- Al₄ZnAs₄Se in R3m: r2SCAN+rVV10 ρ_calc 4.04 g/cm^3, E_compound − E_competing phases 3 meV atom⁻¹, crystal binding energy relative to isolated atoms 3.81 eV/atom
- BaMnF5 in P212121: r2SCAN+U ρ_calc 4.79 g/cm^3, E_compound − E_competing phases -27 meV atom⁻¹
- zinc-blende BePo in F-43m: r2SCAN+rVV10 ρ_calc 7.25 g/cm^3, E_compound − E_competing phases -105 meV atom⁻¹, crystal binding energy relative to isolated atoms 3.28 eV/atom [observed: density 7.3 g/cm³ (sphalerite)]
- HoVB4 in Pbam: r²SCAN ρ_calc 7.26 g/cm^3, E_compound − E_competing phases -36 meV atom⁻¹, density of states at the Fermi energy 0.17 per eV per atom
- Au₇K₃ in Cmmm, spin-restricted: r²SCAN ρ_calc 9.33 g/cm^3, crystal binding energy relative to isolated atoms 2.96 eV/atom, density of states at the Fermi energy 0.208 per eV per atom
- Ta₅Ba₂O₉ in P4/mmm: r²SCAN ρ_calc 10.35 g/cm^3, E_compound − E_competing phases 15 meV atom⁻¹, crystal binding energy relative to isolated atoms 7.14 eV/atom, density of states at the Fermi energy 0.13 per eV per atom
- CoIr in P-6m2: r²SCAN ρ_calc 16.17 g/cm^3, E_compound − E_competing phases 11 meV atom⁻¹, crystal binding energy relative to isolated atoms 5.91 eV/atom, density of states at the Fermi energy 0.72 per eV per atom
- FeB-type TiSi: r²SCAN ρ_calc 4.28 g/cm^3, E_compound − E_competing phases -45 meV atom⁻¹, crystal binding energy relative to isolated atoms 5.47 eV/atom, density of states at the Fermi energy 0.24 per eV per atom [observed: density 4.34 g/cm³ (FeB type)]